Simulation summary

Crystal; Symmetry; Method; Formation energy [eV/atom]
InWO4; P-1; DFT-r2SCAN; -2.04
YBiO3; R3c; DFT-HSE06; -2.37
AgUF6; P42/m; r2SCAN+U; -3.13
TlBiP2Se6; P2_1/c; r2SCAN+rVV10; -0.31